Simulation summary

AM05 predicts that N substituting for O (next to 1 W) in WMoO6 (space group P4cc) (1 in 24) has a total spin moment per cell of 1 Bohr magnetons and a highest spin moment of any atom of 0.622 Bohr magnetons.

PBEsol predicts that a F-for-O substitution (F$_{\mathrm{O}}$) (site 1 of 2) in rhombohedral ScAl$_{3}$O$_{6}$ (space group No. 146) (1 in 24) has a total spin moment per cell of 0.926 Bohr magnetons and a highest spin moment of any atom of 0.169 Bohr magnetons.

PBE predicts that V substituting for Ti in SrTiO3 (space group R3m) (14.3% V) (remark: doubtful) has a total spin moment per cell of 1 Bohr magnetons.

PBE gives a neutral N vacancy (next to 1 Ga and 3 In) in In3GaAl2N6 (space group P3m1) (36-atom cell) (remark: doubtful) a total spin moment per cell of 0.122 Bohr magnetons and a highest spin moment of any atom of 0.012 Bohr magnetons.

r2SCAN gives an As-for-Be substitution (As$_{\mathrm{Be}}$) in cubic BeCo (space group No. 221) (1 in 16) (remark: doubtful) a total spin moment per cell of 2.523 Bohr magnetons.

PBE+D3(BJ) predicts that a Cd-for-Ga substitution (Cd$_{\mathrm{Ga}}$) (site 2 of 6) in trigonal In$_{2}$Ga$_{6}$Se$_{5}$S$_{3}$ (space group No. 156) (5.56% Cd) (remark: doubtful) has a total spin moment per cell of 0.124 Bohr magnetons and a highest spin moment of any atom of 0.018 Bohr magnetons.

PBEsol gives an As-for-Se substitution (As$_{\mathrm{Se}}$) (site 3 of 3) in trigonal W$_{2}$Se$_{3}$Te (space group No. 156) (16.7% As) (remark: doubtful) a total spin moment per cell of 0.058 Bohr magnetons and a highest spin moment of any atom of 0.023 Bohr magnetons.

PBE gives a S-for-P substitution (S$_{\mathrm{P}}$) in trigonal InAlPAs (space group No. 156) (1 in 9) (remark: doubtful) a total spin moment per cell of 0.396 Bohr magnetons and a highest spin moment of any atom of 0.009 Bohr magnetons.

PBEsol predicts that a Mg-for-Sn substitution (Mg$_{\mathrm{Sn}}$) in cubic SnSi$_{3}$Ge$_{4}$ (space group No. 215) (1 in 4) (remark: doubtful) has a total spin moment per cell of 0.887 Bohr magnetons and a highest spin moment of any atom of 0.059 Bohr magnetons.

PBEsol predicts that N substituting for O in Ba2ZrTiO6 (space group Fm-3m) (1 in 24) has a total spin moment per cell of 1 Bohr magnetons and a highest spin moment of any atom of 0.485 Bohr magnetons.

PBE predicts that a Bi-for-Sn substitution (Bi$_{\mathrm{Sn}}$) in rhombohedral cadmium metastannate (space group No. 155) (1 in 6) (remark: doubtful) has a total spin moment per cell of 0.096 Bohr magnetons and a highest spin moment of any atom of 0.015 Bohr magnetons.

PBE+D3 gives Hg substituting for In (site 1 of 3) in In3AlS6 (space group R3) (1 in 9) (remark: doubtful: the moment doesn't fit the electron count, so bands are partly filled on this k-mesh) a total spin moment per cell of 0.750 Bohr magnetons and a highest spin moment of any atom of 0.118 Bohr magnetons.

MS2 predicts that a Sr-for-K substitution (Sr$_{\mathrm{K}}$) in cubic KB$_{3}$H$_{3}$ (space group No. 225) (1 in 8) has a total spin moment per cell of 0.934 Bohr magnetons and a highest spin moment of any atom of 0.132 Bohr magnetons.

PBE gives a N-for-O substitution (N$_{\mathrm{O}}$) (site 1 of 4) in monoclinic CdZn$_{6}$O$_{7}$ (space group No. 12) (14.3% N) (remark: doubtful) a total spin moment per cell of 0.427 Bohr magnetons and a highest spin moment of any atom of 0.212 Bohr magnetons.

r2SCAN+rVV10 predicts that the neutral La vacancy (V$_{\mathrm{La}}$) (site 1 of 3) in trigonal La$_{3}$YO$_{6}$ (space group No. 156) (40-atom cell) has a total spin moment per cell of 3 Bohr magnetons and a highest spin moment of any atom of 0.653 Bohr magnetons.

PBE+D3(BJ) predicts that a Ge-for-Ga substitution (Ge$_{\mathrm{Ga}}$) (next to 1 Ga and 3 Se) in trigonal InGa$_{3}$Te$_{2}$Se$_{2}$ (space group No. 156) (1 in 12) (remark: doubtful: the moment doesn't fit the electron count, so bands are partly filled on this k-mesh) has a total spin moment per cell of 0.742 Bohr magnetons and a highest spin moment of any atom of 0.080 Bohr magnetons.

r2SCAN+rVV10 predicts that P substituting for O (site 2 of 3) in MoO3-II (space group P21/m) (1 in 24) (remark: doubtful: the moment doesn't fit the electron count, so bands are partly filled on this k-mesh) has a total spin moment per cell of 0.778 Bohr magnetons and a highest spin moment of any atom of 0.073 Bohr magnetons.

AM05 gives a neutral N vacancy in wurtzite AlN (space group P63mc) (under +1% of biaxial strain in the (0001) plane, 36-atom cell) a total spin moment per cell of 0.913 Bohr magnetons and a highest spin moment of any atom of 0.039 Bohr magnetons.

LDA predicts that a neutral Ti interstitial (Ti$_{\mathrm{i}}$) in rhombohedral Mg$_{2}$TiGeO$_{6}$ (space group No. 146) (40-atom cell) has a total spin moment per cell of 2 Bohr magnetons and a highest spin moment of any atom of 0.460 Bohr magnetons.

r2SCAN gives a Ga-for-Sn substitution (Ga$_{\mathrm{Sn}}$) in monoclinic SnGe$_{2}$O$_{6}$ (space group No. 15) (1 in 4) a total spin moment per cell of 1 Bohr magnetons and a highest spin moment of any atom of 0.245 Bohr magnetons.

PBE gives the neutral Pt vacancy (V$_{\mathrm{Pt}}$) in monoclinic SnPtS$_{2}$Te$_{2}$ (space group No. 8) (24-atom cell) (remark: doubtful) a total spin moment per cell of 0.272 Bohr magnetons and a highest spin moment of any atom of 0.052 Bohr magnetons.

HSEsol gives the neutral Sb vacancy (V$_{\mathrm{Sb}}$) in trigonal aluminium antimonide (space group No. 156) (under -0.75% of biaxial strain in the (0001) plane, 36-atom cell) (remark: doubtful) a total spin moment per cell of 1 Bohr magnetons.

mBJ gives a neutral Al interstitial (Al$_{\mathrm{i}}$) in rhombohedral Al$_{3}$InO$_{6}$ (space group No. 146) (40-atom cell) (remark: doubtful) a total spin moment per cell of 1 Bohr magnetons.

r2SCAN+D3(BJ) gives the neutral W vacancy (V$_{\mathrm{W}}$) in 2H-tungsten(IV) sulfide (space group No. 194) (under +2.4% of biaxial strain in the (0001) plane, 24-atom cell) (remark: doubtful: the moment doesn't fit the electron count, so bands are partly filled on this k-mesh) a total spin moment per cell of 1.429 Bohr magnetons and a highest spin moment of any atom of 0.114 Bohr magnetons.